Computed values

| compound | symmetry | theory | volume per atom [Å³/atom] |
|---|---|---|---|
| MAX-phase niobium germanium carbide | - | DFT (r2SCAN) | 14.3 |
| Hf3Te | I-4 | DFT (r2SCAN) | 22.0 |
| CdNi2Cl6 | P-31m | r2SCAN+U+rVV10 | 21.6 |
| Sc3Pd4Zn4 | Immm | DFT (r2SCAN) | 17.2 |
| Pd4Ga3Al | R3 | DFT (r2SCAN) | 14.6 |
| K4InCl5 | C2/m | r2SCAN+rVV10 | 30.6 |
| Cs2LiAlSb2 | Ibam | r2SCAN+rVV10 | 34.1 |
| Rh5IrZn4 | P4/mmm | DFT (r2SCAN) | 13.4 |
| C10H10BrF6N2P | P21/c | r2SCAN+rVV10 | 10.8 |
| TiFeRhSn | F-43m | DFT (r2SCAN) | 15.1 |
| Ti3Fe2Ru | P4/mmm | DFT (r2SCAN) | 13.5 |
| Sc6Cu5In | Cmmm | DFT (r2SCAN) | 17.9 |
| Ba2Sn3Sb | Fmmm | DFT (r2SCAN) | 36.7 |
| Na6TiBr8 | R-3m | r2SCAN+U+rVV10 | 26.9 |
| PdAuIn2 | P-3m1 | DFT (r2SCAN) | 21.3 |
| CaMn4S8 | R-3m | DFT (r2SCAN) | 21.3 |